Computed values

## orthorhombic CHfN3Ti3 (Amm2, orthorhombic), point defect v_C^×, 32-atom simulation cell
HSEsol results
D(E) averaged from about 0.4 eV below to about 0.4 eV above E_F: 0.305 states/eV per atom

## orthorhombic Al4CuRuW2 (Pmm2, orthorhombic), point defect Cu_W^× (14-fold site), 32-atom simulation cell
r²SCAN+SOC results
D(E) averaged from about 0.4 eV below to about 0.4 eV above E_F: 0.420 states/eV per atom

## Ta3Ag2, (110) film, about 7 Å thick, with Au for the outermost Ag
HSE12s results
remark: doubtful
D(E) averaged from about 0.2 eV below to about 0.2 eV above E_F: 0.575 states/eV per atom

## orthorhombic Co2GeSiV (Cmcm, orthorhombic)
r²SCAN+rVV10 results
remark: doubtful: it includes the strain energy of another functional's geometry
Co2VSi2–Co2VGe2 mixing energy (I4/mmm endmembers as reference): 0.856 meV atom⁻¹

## orthorhombic Au2Ba5Rh (Pbam, orthorhombic)
r2SCAN meta-GGA results
E_f: -0.51 eV per atom

## Sr2HfPbO6 (P21/c), (010) surface, 11.8 Å film
vdW-DF-C09 results
conduction band minimum below the vacuum level: 4.10 eV

## cubic AlMgRh2 (Fm-3m, cubic)
r2SCAN meta-GGA results
lattice parameter a: 6.042 Å

## Mn2Zn5 (C2/c), (100) surface, 11.7 Å film
r2SCAN meta-GGA results
remark: not the ground state
calculated band gap: 0.00 eV

## GaBiO4 (Cmmm), Cl substituting for O (next to 1 Bi and 2 Ga), 1 in 16
MACE-MPA-0 (machine-learned potential) results
substitution energy E_sub: 0.60 eV

## hexagonal Ag3Mg3Pd2 (P-62m, hexagonal), point defect v_Mg^×, relative to the pure elements, supercell of 24 atoms
MACE-MPA-0 (machine-learned potential) results
E_f: 1.91 eV

## orthorhombic AlGa2Pt3Zr3 (Amm2, orthorhombic)
HSE06 hybrid DFT results
D(E) averaged from about 0.4 eV below to about 0.4 eV above E_F: 0.206 states/eV per atom

## huntite-type Al3B4O12Yb, point defect v_B^× (site 1 of 2), 40-atom simulation cell
HSEsol results
remark: 4f levels left out; 4f moments left out
calculated max. energy gap near E_F: 4.429 eV
calculated E_gap (HOMO-LUMO): 1.486 eV
total spin moment m_s of the cell: 3 μB
maximum local spin moment: 0.815 μB

## orthorhombic ordered Cd0.5Zn0.5O(100) surface (Pna2_1, orthorhombic), film thickness 14.7 Å
HSE06 hybrid DFT results
surface energy: 0.85 J/m2

## monoclinic Bi3Ca2 (C2/m, monoclinic)
r2SCAN meta-GGA results
E_f: -0.72 eV per atom

## trigonal Cl6CrRbV(11-20) surface (P312, trigonal), film thickness 9.3 Å
DFT-LDA results
net magnetization: 0.67 Bohr magnetons per atom

## monoclinic Ag6CsRbSTe3 (Cm, monoclinic)
DFT (PBEsol) results
bulk modulus K: 13 GPa